Calculated properties

At the r²SCAN level, hexagonal LaIr<sub>3</sub>Pd<sub>2</sub> (P6/mmm) shows a DOS(E<sub>F</sub>) of 0.77 per eV per atom.

According to r²SCAN, TiNi14Zn (P4/mmm) has a DOS(E<sub>F</sub>) of 1.07 per eV per atom.

At the r²SCAN level, tetragonal Sc<sub>2</sub>MgTiC (P4/mmm) shows a DOS(E<sub>F</sub>) of 0.57 per eV per atom.

According to r²SCAN, Pd14AgSb (P4/mmm) has a DOS(E<sub>F</sub>) of 1.17 per eV per atom.